Q: What does optB88-vdW on rev-vdW-DF2 geometries give for an ordered monolayer of the phosphonic acid C2H7O3P (R-PO(OH)2 → RPO3H* + H*, R = ethyl, H* on a surface anion) on pristine (10-10) face of GaN (3.04 molecules per square nanometre, with 1 in the computational cell) (remark: this kind of calculation missed its lab check; such changes were mostly too negative; protons moved, so the layer isn't quite the equation's product)?
A: The WF shift vs. uncoated substrate (flat-band vacuum-level step) is 0.35 eV.

Task: estimate the BEEF-vdW on rev-vdW-DF2 geometries result for an ordered monolayer of the thiol C6H6S (R-SH → RS* + H*, R = phenyl, H* on a surface anion) on clean wurtzite ZnO(10-10) slab (2.98 molecules per square nanometre, with 1 in the computational cell) (remark: this kind of calculation missed its lab check; such changes were mostly too negative).
Answer: WF shift vs. uncoated substrate (flat-band vacuum-level step) -0.59 eV

Task: estimate the r²SCAN+rVV10 on rev-vdW-DF2 geometries result for an ordered monolayer of the silanetriol C6H3F5O3Si (O-H* + R-Si(OH)3 → O-Si(OH)2R* + H2O, R = pentafluorophenyl) on hydroxylated α-Al2O3(0001) slab with 15.3 bridging OH per nm² of surface (3.41 molecules per square nanometre, with 2 in the computational cell) (remark: this kind of calculation missed its lab check; such changes were mostly too negative; the silanes aren't cross-linked).
Answer: WF shift vs. uncoated substrate (flat-band vacuum-level step) 1.87 eV

Q: What does BEEF-vdW on rev-vdW-DF2 geometries give for an ordered monolayer of the thiol C6H6S (R-SH → RS* + H*, R = phenyl, H* on a surface anion) on pristine (110) face of RuO2 (3.4 molecules per square nanometre, with 2 in the computational cell) (remark: this kind of calculation missed its lab check; r2SCAN+rVV10's magnetism here may be an artefact; such changes were mostly too negative; without spin, though the layer may be magnetic)?
A: The change in work function after coating (Δφ) is -1.18 eV.